| Crystal | System | Method | Remark | C44 [GPa] | C55 [GPa] | C66 [GPa] |
|---|---|---|---|---|---|---|
| tin-doped ZrO₂ in the polar Pca2_1 phase, Sn on 6.25% of cation sites | (111) film with εxx = εyy = +2% in the film plane, one quasirandom Zr₃₀Sn₂O₆₄ supercell, monodomain, index 1 for the long axis, index 3 for the polarization direction relative to fluorite | LDA | not checked against measurements | 80 | 66 | 109 |